Computed values

When Ru(CH3)Cp(CO)2 adsorbed on Ru(0001) is calculated with optB88-vdW//rev-vdW-DF2 (remark: the same calculation in rev-vdW-DF2 missed its lab check on binding energies), the adsorption Gibbs free energy ΔG_ads(T, p) at T = 200 °C and p = 10 Pa, harmonic approximation is -1.19 eV, the adsorption Gibbs free energy ΔG_ads(T, p) at T = 300 °C and p = 10 Pa, harmonic approximation is -0.88 eV and the adsorption Gibbs free energy ΔG_ads(T, p) at T = 400 °C and p = 10 Pa, harmonic approximation is -0.57 eV.

When CH3C(CH3)NH adsorbed on Mo(110) is calculated with r2SCAN+rVV10//rev-vdW-DF2 (remark: the same calculation in rev-vdW-DF2 missed its lab check on binding energies), the adsorption Gibbs free energy ΔG_ads(T, p) at T = 200 °C and p = 10 Pa, harmonic approximation is -0.93 eV, the adsorption Gibbs free energy ΔG_ads(T, p) at T = 300 °C and p = 10 Pa, harmonic approximation is -0.65 eV and the adsorption Gibbs free energy ΔG_ads(T, p) at T = 400 °C and p = 10 Pa, harmonic approximation is -0.37 eV.

We ran RPBE//rev-vdW-DF2 on MoCl3* on the Si-terminated hexagonal MoSi2(10-11) surface (remark: the same calculation in rev-vdW-DF2 missed its lab check on binding energies; the surface itself rearranges; some starts fell apart, so it may be short-lived) and found that its adsorption Gibbs free energy ΔG_ads(T, p) at T = 200 °C and p = 10 Pa, harmonic approximation is -0.59 eV, its adsorption Gibbs free energy ΔG_ads(T, p) at T = 300 °C and p = 10 Pa, harmonic approximation is -0.29 eV and its adsorption Gibbs free energy ΔG_ads(T, p) at T = 400 °C and p = 10 Pa, harmonic approximation is 0.00 eV.

When SiHI3 adsorbed on Si-terminated MnP-type RhSi(011) (axes b < a < c) is calculated with r2SCAN+rVV10//rev-vdW-DF2 (remark: the same calculation in rev-vdW-DF2 missed its lab check on binding energies; some starts fell apart, so it may be short-lived), the adsorption Gibbs free energy ΔG_ads(T, p) at T = 200 °C and p = 10 Pa, harmonic approximation is 0.40 eV, the adsorption Gibbs free energy ΔG_ads(T, p) at T = 300 °C and p = 10 Pa, harmonic approximation is 0.66 eV and the adsorption Gibbs free energy ΔG_ads(T, p) at T = 400 °C and p = 10 Pa, harmonic approximation is 0.93 eV.

When Ni(CH2CHCH2)Cp adsorbed on Ni/Si-terminated NiSi(111) is calculated with optB88-vdW//rev-vdW-DF2 (remark: the same calculation in rev-vdW-DF2 missed its lab check on binding energies), the adsorption Gibbs free energy ΔG_ads(T, p) at T = 200 °C and p = 10 Pa, harmonic approximation is -0.60 eV, the adsorption Gibbs free energy ΔG_ads(T, p) at T = 300 °C and p = 10 Pa, harmonic approximation is -0.31 eV and the adsorption Gibbs free energy ΔG_ads(T, p) at T = 400 °C and p = 10 Pa, harmonic approximation is -0.02 eV.

We ran RPBE//rev-vdW-DF2 on adsorbed NO on Rh(211) (remark: the same calculation in rev-vdW-DF2 missed its lab check on binding energies) and found that its adsorption Gibbs free energy ΔG_ads(T, p) at T = 200 °C and p = 10 Pa, harmonic approximation is -1.17 eV, its adsorption Gibbs free energy ΔG_ads(T, p) at T = 300 °C and p = 10 Pa, harmonic approximation is -0.93 eV and its adsorption Gibbs free energy ΔG_ads(T, p) at T = 400 °C and p = 10 Pa, harmonic approximation is -0.69 eV.

We ran r2SCAN+rVV10//rev-vdW-DF2 on adsorbed AlI3 on Cu(111) (remark: the same calculation in rev-vdW-DF2 missed its lab check on binding energies) and found that its adsorption Gibbs free energy ΔG_ads(T, p) at T = 200 °C and p = 10 Pa, harmonic approximation is -1.59 eV, its adsorption Gibbs free energy ΔG_ads(T, p) at T = 300 °C and p = 10 Pa, harmonic approximation is -1.33 eV and its adsorption Gibbs free energy ΔG_ads(T, p) at T = 400 °C and p = 10 Pa, harmonic approximation is -1.08 eV.

When adsorbed IrO2 on Ir(211) is calculated with rev-vdW-DF2 (remark: this method missed its lab check on binding energies), the adsorption Gibbs free energy ΔG_ads(T, p) at T = 200 °C and p = 10 Pa, harmonic approximation is -3.93 eV, the adsorption Gibbs free energy ΔG_ads(T, p) at T = 300 °C and p = 10 Pa, harmonic approximation is -3.64 eV and the adsorption Gibbs free energy ΔG_ads(T, p) at T = 400 °C and p = 10 Pa, harmonic approximation is -3.35 eV.

We ran r2SCAN+rVV10//rev-vdW-DF2 on Al(CH3)BrCl on Al-terminated Al3Ti(110) (remark: the same calculation in rev-vdW-DF2 missed its lab check on binding energies) and found that its adsorption Gibbs free energy ΔG_ads(T, p) at T = 200 °C and p = 10 Pa, harmonic approximation is -0.58 eV, its adsorption Gibbs free energy ΔG_ads(T, p) at T = 300 °C and p = 10 Pa, harmonic approximation is -0.32 eV and its adsorption Gibbs free energy ΔG_ads(T, p) at T = 400 °C and p = 10 Pa, harmonic approximation is -0.05 eV.

We ran RPBE//rev-vdW-DF2 on AlH2I adsorbed on Al-terminated Al3Ta(110) (remark: the same calculation in rev-vdW-DF2 missed its lab check on binding energies) and found that its adsorption Gibbs free energy ΔG_ads(T, p) at T = 200 °C and p = 10 Pa, harmonic approximation is -0.35 eV, its adsorption Gibbs free energy ΔG_ads(T, p) at T = 300 °C and p = 10 Pa, harmonic approximation is -0.08 eV and its adsorption Gibbs free energy ΔG_ads(T, p) at T = 400 °C and p = 10 Pa, harmonic approximation is 0.19 eV.

We ran optB88-vdW//rev-vdW-DF2 on atomic I adsorbed on Si/Ti-terminated C54-TiSi2(131) (axes a < b < c) (remark: the same calculation in rev-vdW-DF2 missed its lab check on binding energies) and found that its adsorption Gibbs free energy ΔG_ads(T, p) at T = 200 °C and p = 10 Pa, harmonic approximation is -2.25 eV, its adsorption Gibbs free energy ΔG_ads(T, p) at T = 300 °C and p = 10 Pa, harmonic approximation is -2.05 eV and its adsorption Gibbs free energy ΔG_ads(T, p) at T = 400 °C and p = 10 Pa, harmonic approximation is -1.84 eV.

When SiH4/RuSi(110) (CsCl-type, Ru/Si-terminated) is calculated with r2SCAN+rVV10//rev-vdW-DF2 (remark: the same calculation in rev-vdW-DF2 missed its lab check on binding energies; some starts fell apart, so it may be short-lived), the adsorption Gibbs free energy ΔG_ads(T, p) at T = 200 °C and p = 10 Pa, harmonic approximation is -0.64 eV, the adsorption Gibbs free energy ΔG_ads(T, p) at T = 300 °C and p = 10 Pa, harmonic approximation is -0.41 eV and the adsorption Gibbs free energy ΔG_ads(T, p) at T = 400 °C and p = 10 Pa, harmonic approximation is -0.18 eV.

We ran rev-vdW-DF2 on cyclo[CH2CH2CH2CH2CH2] adsorbed on Si-terminated ZrSi2(021) (axes c < a < b) (remark: this method missed its lab check on binding energies) and found that its adsorption Gibbs free energy ΔG_ads(T, p) at T = 200 °C and p = 10 Pa, harmonic approximation is 0.75 eV, its adsorption Gibbs free energy ΔG_ads(T, p) at T = 300 °C and p = 10 Pa, harmonic approximation is 0.98 eV and its adsorption Gibbs free energy ΔG_ads(T, p) at T = 400 °C and p = 10 Pa, harmonic approximation is 1.21 eV.

We ran optB88-vdW//rev-vdW-DF2 on Al/Co-terminated CoAl(110) with adsorbed Al(CH3)2F (remark: the same calculation in rev-vdW-DF2 missed its lab check on binding energies; some starts fell apart, so it may be short-lived) and found that its adsorption Gibbs free energy ΔG_ads(T, p) at T = 200 °C and p = 10 Pa, harmonic approximation is -0.01 eV, its adsorption Gibbs free energy ΔG_ads(T, p) at T = 300 °C and p = 10 Pa, harmonic approximation is 0.25 eV and its adsorption Gibbs free energy ΔG_ads(T, p) at T = 400 °C and p = 10 Pa, harmonic approximation is 0.52 eV.

We ran rev-vdW-DF2 on adsorbed atomic F on Si-terminated CoSi2(111) (remark: this method missed its lab check on binding energies) and found that its adsorption Gibbs free energy ΔG_ads(T, p) at T = 200 °C and p = 10 Pa, harmonic approximation is -3.97 eV, its adsorption Gibbs free energy ΔG_ads(T, p) at T = 300 °C and p = 10 Pa, harmonic approximation is -3.76 eV and its adsorption Gibbs free energy ΔG_ads(T, p) at T = 400 °C and p = 10 Pa, harmonic approximation is -3.56 eV.

We ran optB88-vdW//rev-vdW-DF2 on surface-bound Al(N(CH3)2)(CH3)2 on the (110) facet of gamma-phase TiAl terminated by aluminum atoms (remark: the same calculation in rev-vdW-DF2 missed its lab check on binding energies; some starts fell apart, so it may be short-lived) and found that its adsorption Gibbs free energy ΔG_ads(T, p) at T = 200 °C and p = 10 Pa, harmonic approximation is -0.21 eV, its adsorption Gibbs free energy ΔG_ads(T, p) at T = 300 °C and p = 10 Pa, harmonic approximation is 0.10 eV and its adsorption Gibbs free energy ΔG_ads(T, p) at T = 400 °C and p = 10 Pa, harmonic approximation is 0.40 eV.